First-principles data

We ran one-shot HSE06 on r²SCAN+rVV10 orbitals and geometries on an unsupported 6-cation-layer (100) slab cleaved from ferroelectric o-HfO2 (Pca21) (c is the polar axis, 1×2 cell, bare, 1 Ta substituting Hf plus 1 N substituting O per 51 Å² cell, in the outermost cation layer) (remark: not checked against measurements) and found that its Ta solution energy with monoclinic TaON as source and monoclinic HfO2 as sink is -0.180 eV per Ta.